When the band of the symmetric Si-C stretch of CH3 bonded to Si (one mode per cell) on amorphous SiO2 with 4.1 Si-CH3 per nm² (A_cell = 1.5 nm²) is calculated with r2SCAN+rVV10 (remark: one small patch, and a learned potential made the glass), the ⟨d⟩ of the stretching bonds is 1.845 Å and the Cartesian interatomic force constant along the bond is 16.2 eV/Å².
We ran rev-vdW-DF2 on the surface reaction cod* → cyclo[CH₂CH₂CHCHCH₂CHCHCH]* + H* on the (111) facet of Pt (cod: 1,5-cyclooctadiene) (remark: this method missed its lab check) and found that its transition-state energy relative to the adsorbed reactant is 0.67 eV and its transition-state energy relative to the gas-phase reactant is -1.54 eV.
When the sublimation of crystalline Ni₂(C₈H₂₀O₄Sb)₄ as intact molecules (1 formula unit per primitive cell of the P1̄ molecular crystal) is calculated with r2SCAN+rVV10//rev-vdW-DF2 (remark: the same calculation in rev-vdW-DF2 missed its lab check on differences between like compounds), the ΔE_sub (static, no vibrations) is 274.8 kJ/mol and the sublimation enthalpy at 298 K, estimated as the static lattice energy magnitude minus 2RT is 269.9 kJ/mol.
We ran RPBE+D4 on diffusion of thorium in bulk iridium (remark: the same calculation in r2SCAN missed its lab check) and found that its migration energy of the Th–vacancy pair on Ir sites is 2.75 eV.
When one Ta adatom on a bare (010)-oriented NiSi surface (Pnma cell with its shortest axis along b) is calculated with rev-vdW-DF2 (remark: the same calculation in r2SCAN+rVV10 missed its lab check on barriers; the adatom is only metastable, as it can enter the surface; the adatom is metastable, as it's lower once it enters or rearranges the surface; it may sink or react before it hops; probably depends on the cell's size; the thin slab distorts; the surface is metastable, as it has a lower form), the surface migration energy by the hopping mechanism, easiest direction is 0.626 eV and the second-lowest directional hopping barrier for surface diffusion is 2.200 eV.
We ran PBEsol ΔSCF on r2SCAN+rVV10 geometries on a Cl atom (in Cl4Hf; bonded to Hf, and to Zn of the surface) of reacted HfCl4 (turned into Cl4H2HfS (with H2S from the slab, on S and Zn)) on zinc-blende ZnS(110) with 1 H₂S per top Zn (⅓ dissociated into SH and H) (adsorbed at an areal density of 0.82/nm²) (remark: not checked against measurements; the surface is metastable, as it has a lower form; other products may be lower) and found that its Cl 2p3/2 binding energy minus that of Cl bonded to Hf in gaseous HfCl₄ is -2.56 eV.
When a surface Ga atom (bonded to 3 As, and to C of the adsorbate; 0.5 Å below the adsorbate-free surface's top heavy atom) beside intact adsorbed CO on bare GaAs(110) (coverage 0.74 per nm²) is calculated with r2SCAN ΔSCF on r2SCAN+rVV10 geometries (remark: its lab check passed, but had no case like this), the Ga 2p3/2 core-level shift with respect to the substrate line is 0.31 eV, the Ga 2p3/2 XPS shift due to initial-state effects, measured from the substrate's own peak is 0.04 eV and the final-state (screening) contribution to the Ga 2p3/2 binding energy shift from the substrate line is 0.27 eV.
We ran LAK on r2SCAN geometries on an O atom (bonded to 2 In and 2 Zn; 2.45 Å from the defect) at an O vacancy (charge +2; the missing O was bonded to 3 In and 1 Zn; nearest metals In at 2.3 Å, In at 2.3 Å, In at 2.4 Å, Zn at 2.8 Å and Zn at 3.3 Å) in amorphous In-Ga-Zn oxide (In:Ga:Zn = 2:1:3) (remark: such values missed their lab check; a learned potential made the glass) and found that its oxygen-17 quadrupolar coupling C_Q is -2.98 MHz.
We ran r2SCAN meta-GGA on Au_W in a-W₃₆Si₁₄N₅₀ (site-averaged) (remark: a learned potential made the glass) and found that its Au Bader charge is -0.32 e, its V_Bader(Au) is 19.6 Å^3, its magnetic moment on Au is 0 Bohr magnetons and its NN distance around Au is 2.27 Å.
We ran LAK on r2SCAN geometries on an O atom (bonded to 4 In; 3.10 Å from the defect) at interstitial H (charge +1; as a hydroxyl; nearest metals In at 2.4 Å, In at 2.7 Å, In at 2.7 Å, In at 2.8 Å and In at 2.8 Å) in amorphous In2O3 (remark: such values missed their lab check; a learned potential made the glass) and found that its oxygen-17 quadrupolar coupling C_Q is 2.02 MHz.
When the adsorbed product of the step O-H* + AlMe3 → O-AlMe2* + CH4 on amorphous Al₂O₃ with a surface OH density of 7.2 nm⁻² (adsorbed at an areal density of 0.90/nm²) is calculated with r2SCAN on r2SCAN+rVV10 geometries (remark: one small patch, and a learned potential made the glass; the surface is metastable, as it has a lower form; the product may have lower forms), the vacuum level with the adsorbate relative to that of the adsorbate-free surface is -0.16 eV.
We ran r2SCAN+rVV10 on rescaled r2SCAN geometries on interstitial helium (Heᵢ) diffusion in titanium carbide (TiC) (Fm3̄m) (host C pushed off its site and replaced by He in the relaxed initial state) (remark: not checked against measurements; reaching this path from the most stable site may cost more) and found that its 3D migration energy barrier Em without zero-point correction is 1.00 eV and its activation energy for three-dimensional migration including r2SCAN zero-point energy is 1.04 eV.
We ran r2SCAN meta-GGA on Mg_Mo in a-Mo₂C (site-averaged) (remark: not checked against measurements; a learned potential made the glass; only 2 sites gave a value; sites were chosen for an easy hop of the host's atom) and found that its binding energy with an adjacent molybdenum vacancy, positive when binding is favorable is 0.49 eV, its vacancy-mediated migration barrier into an adjacent Mo vacancy is 0.24 eV and its activation energy offset from molybdenum self-diffusion by vacancy hopping (migration energy difference minus vacancy binding energy) is -1.41 eV.
We ran G0W0@r2SCAN + r2SCAN+rVV10 relaxation energies on the ruthenium interstitial in Bi₃SbTe₆ (R3̄m) (chemically ordered alloy) (remark: a lower state may be missing; spin-orbit coupling matters here, and is left out; less sure for a partly filled d or f shell; a charge may not be stable; not converged with the cell's size; not checked against measurements) and found that its (+2/+1) thermodynamic transition level above the valence band edge is 0.42 eV.
We ran HSE06 ΔSCF on r2SCAN geometries on an In atom (with a share of the trapped electrons; neighbours O at 2.09, 2.23, 2.31 and 2.42 Å; nearest metal Zn at 2.79 Å; 1.69 Å from the defect) at an O vacancy with one H 2.7 Å away (charge -1; as H on metal; the missing O was bonded to 2 In and 1 Zn; the metals nearest to the vacant site are Zn at 1.7 Å, In at 1.7 Å, In at 2.3 Å, Zn at 3.2 Å and In at 3.3 Å) in low-density non-crystalline InGaZnO₄ (mass density 5.53 g/cm³) (remark: not checked against measurements; a learned potential made the glass; metals trap two of the electrons, and in HSE06 such forms are almost never as stable as charge +1; without the cell's charged background, about 0.2 eV higher per unit of positive charge) and found that its indium 3d core-level binding energy minus its mean value in the film without defects is -0.58 eV.
When the Ti-decorated Σ3(111)/[11̄0] coherent twin GB in fcc-Al (on Al sites, solute coverage 7.24 atoms/nm²) is calculated with r2SCAN + Landauer transport (remark: this method missed its lab check on pure metals' clean boundaries; the solute hardly binds there; the solute's site lies off the boundary plane; may not be converged), the additional specific resistance due to the solute is 0.717 fΩ m², the specific resistance is 0.852 fΩ m², the ⟨R⟩, average electron reflection probability is 54.4 % and the Landauer conductance divided by cross-sectional area is 0.6379 ×10¹⁵ S/m².
We ran PBEsol on r2SCAN geometries on interstitial palladium (Pdᵢ) diffusion in titanium (Ti) (P6₃/mmc) (remark: the same calculation in r2SCAN missed its lab check; a lower path may be missing) and found that its height of the highest saddle point above the substitutional configuration of the diffusing atom is 2.46 eV.
When the amorphous phase of Ru₇₂W₁₈N₁₀ (melt-quench model) is calculated with GGA-PBEsol (remark: a learned potential made the glass), the mass-to-volume ratio m/V is 13.3 g cm⁻³.
When adsorbed O₃ on Rh(111) with preadsorbed PF₃ at 3.0 per nm² (lateral cell area: 1.01 nm²) is calculated with rev-vdW-DF2 (remark: this method missed its lab check on clean surfaces; an adsorbed state may be short-lived; only a state on top of the layer, and a chemisorbed one may have been missed; it may split as it lands), the adsorption energy (negative values indicate binding) is -0.16 eV.
We ran HSE06 on r2SCAN geometries on an O atom (bonded to 3 In and 1 Ga; 3.99 Å from the defect) at interstitial H (charge -1; as a hydroxyl; nearest metals In at 2.8 Å, In at 2.9 Å, Ga at 2.9 Å, In at 3.0 Å and In at 3.1 Å) in non-crystalline In-Ga oxide of metal composition In:Ga = 2:1 (remark: such values missed their lab check; a learned potential made the glass; metals trap two of the electrons, and in HSE06 such forms are almost never as stable as charge +1; includes a lasting rearrangement of the glass) and found that its oxygen-17 quadrupolar coupling C_Q is 3.35 MHz.
We ran r2SCAN meta-GGA on Mo₃Al (Pm3̄n) (Cr₃Si-type phase, under pure shear stress on (011) along [100]) and found that its lowest phonon frequency at 28% shear strain (small-supercell wavevectors, translational modes excluded, negative if imaginary) is 1.91 THz.
When the reaction Pt(CH3)2(CO)2* → Pt(CH3)(CO)2* + CH3* on Si-terminated PtSi(011) (axes b < a < c) precovered with 17.7 Pt per nm² (lateral cell area: 1.58 nm²) is calculated with rev-vdW-DF2 (remark: this method missed its lab check on clean surfaces' barriers; the clean surface's value is doubtful), the coverage-induced shift of the transition-state energy from its clean-surface value, both relative to the gas phase is -0.94 eV.
When the oxygen interstitial in hafnium diboride (HfB₂) (P6/mmm) (P_O₂ = 1 bar, solid solution only, compounds not considered) is calculated with PBEsol on rescaled r2SCAN geometries (remark: not checked against measurements), the log10 of the oxygen solubility (atoms per host atom) at 100 °C is -30.7, the log10 of the oxygen solubility (atoms per host atom) at 400 °C is -19.3 and the log10 of the oxygen solubility (atoms per host atom) at 800 °C is -14.0.
We ran r2SCAN+rVV10 with HSE06 band edges on the platinum interstitial in ordered Ga₀.₅Al₀.₅Sb (P4̄m2) (ordered structure, atoms exchanged with the bulk elements) (remark: a lower state may be missing; not checked against measurements) and found that its defect formation energy E^f for a mid-gap Fermi level is 0.76 eV and its stable charge state q at midgap EF is 0.00 e.